formula	system	theory	remark	IR intensity per cell with the field normal to the surface [km/mol]
OH-terminated amorphous SiO2 (4.1 OH nm⁻²)	band of the Si-O stretch of OH bonded to Si (mixed with the bend of OH bonded to Si; motion of the slab's own bonds; the higher in wavenumber of 2 such; 2 modes per cell) at the reacting site before the step O-H* + (O)2MoCl3* → (O)3MoCl2* + HCl (earlier: MoCl5 binds at O-H and loses Cl as HCl, then the grafted group loses Cl as HCl to another O-H), supercell cross-section 1.5 nm²	r2SCAN+rVV10	not checked against measurements; one small patch, and a learned potential made the glass; noisy force constants	15